DFT results

[Ga(CH3N5)2(OH)2(H2O)2]+ in water, octahedral, singlet, ligand bound by 2 ring N, protonated at ring N ×2; ligand, in any protonation state: 5-aminotetrazolate by B3LYP-D4/C-PCM with no outer waters → O–H bond length for the most positively charged H 0.971 Å, E_ZPE 543.7 kJ/mol, CN of Ga 6
[CuF(OH)(H2O)3] in water, square pyramidal, doublet by B3LYP-D4/C-PCM with no outer waters → O–H bond length for the most positively charged H 0.971 Å, E_ZPE 226.6 kJ/mol, CN of Cu 5
[Au(C5H7O2)(H2O)] in water, linear, singlet, ligand bound by 1 C; ligand, in any protonation state: acetylacetonate by B3LYP-D4/C-PCM with no outer waters → O–H bond length for the most positively charged H 0.973 Å, E_ZPE 354.9 kJ/mol, CN of Au 2
[Ti(C6H7O7)(OH)(H2O)3]²⁺(aq), distorted octahedral, singlet, ligand bound by 1 alcohol O and 1 carboxyl O, protonated at carboxyl O ×3; ligand, in any protonation state: citrate by B3LYP-D4/C-PCM with no outer waters → O–H bond length for the most positively charged H 0.973 Å, E_ZPE 606.5 kJ/mol, CN of Ti 6
[Zn(C4H5NO4)(H2O)3] in water, octahedral, singlet, ligand bound by 1 amine N and 2 carboxyl O; ligand, in any protonation state: L-aspartate by B3LYP-D4/C-PCM with no outer waters → O–H bond length for the most positively charged H 0.971 Å, E_ZPE 456.4 kJ/mol, CN of Zn 6
hydrated C5H12NO2S⁺ ion in solution, singlet, protonated at amine N and carboxyl O; ligand, in any protonation state: L-methioninate by B3LYP-D4/C-PCM with no outer waters → O–H bond length for the most positively charged H 0.977 Å, E_ZPE 471.0 kJ/mol
aqueous [GeF5(H2O)]⁻, octahedral, singlet by B3LYP-D4/C-PCM with no outer waters → O–H bond length for the most positively charged H 0.974 Å, E_ZPE 94.9 kJ/mol, CN of Ge 6
aqueous [CrCl4(OH)(H2O)]²⁻, octahedral, quartet by B3LYP-D4/C-PCM with no outer waters → O–H bond length for the most positively charged H 0.974 Å, E_ZPE 110.9 kJ/mol, CN of Cr 6